Calculated properties

am-InGaZnO4, Ga atom (bonded to 4 O; 3.82 Å from the defect) at an O vacancy (charge +2; the missing O was bonded to 3 In and 1 Ga; nearest metals In at 2.2 Å, Ga at 2.4 Å, In at 2.4 Å, In at 2.6 Å and Ga at 3.4 Å) / HSE06 on r²SCAN geometries (remark: such values missed their lab check; a learned potential made the glass) / ⁷¹Ga quadrupolar coupling constant C_Q -24.9 MHz
am-Ga2O3, Ga atom (bonded to 5 O; 3.26 Å from the defect) at an O vacancy holding one H (charge -1; as H on metal; the missing O was bonded to 3 Ga; nearest metals Ga at 1.7 Å, Ga at 1.9 Å, Ga at 2.3 Å, Ga at 3.4 Å and Ga at 3.6 Å) / r²SCAN (remark: such values missed their lab check; a learned potential made the glass; metals trap two of the electrons, and in HSE06 such forms are almost never as stable as charge +1) / ⁷¹Ga quadrupolar coupling constant C_Q -21.1 MHz / quadrupolar asymmetry 0.30